Computed values

When ordered SrMg₀.₅Zn₁.₅ (space group Fmmm) is calculated with r²SCAN, the ε″ (interband, 0.5 eV) is 48, the ε″ (interband, 0.75 eV) is 21, the ε″ (interband, 1 eV) is 21, the ε″ (interband, 1.25 eV) is 17, the ε″ (interband, 1.5 eV) is 10 and the ε″ (interband, 2 eV) is 5.5.

When VNaCs₂O₄ (space group P2₁/m) is calculated with r²SCAN, the electric field gradient (EFG) V_zz at sodium nuclei is 0.48 ×10²¹ V/m², the asymmetry parameter of the electric field gradient at Na is 0.05, the Na NQCC (absolute value) is 1.22 MHz, the highest-frequency Na NQR line is 0.610 MHz, the electric field gradient (EFG) V_zz at vanadium nuclei is 0.84 ×10²¹ V/m² and the asymmetry parameter of the electric field gradient at V is 0.73.

We ran r²SCAN+rVV10 on C₁₉H₁₇BrO₂ (space group P2₁) and found that its nearest-neighbour C–H distance is 1.08 angstrom, its nearest-neighbour C–O distance is 1.21 angstrom, its C–C nearest-neighbor distance is 1.35 angstrom and its nearest-neighbour C–Br distance is 1.90 angstrom.

When Zn₄Au₂Mg (space group P4₂/mnm) is calculated with r²SCAN, the average atomic basin volume of magnesium from Bader analysis is 6.8 Å^3, the average atomic basin volume of gold from Bader analysis is 27.0 Å^3 and the average atomic basin volume of zinc from Bader analysis is 13.9 Å^3.